Computed values

Formula & Case & Method & Remark & Electron affinity (from the bulk band edge, mean of both faces) [eV] \\
\hline
slab model of the orthorhombic Pca21 HfO₂ (010) surface (free-standing, 6 cation layers) & polar axis: c, adsorbed HCl: 1 per face, cell area: 26 Å² & r2SCAN+rVV10 & not checked against measurements; sensitive to the arrangement of H; the k-mesh can miss a band edge & 3.52 \\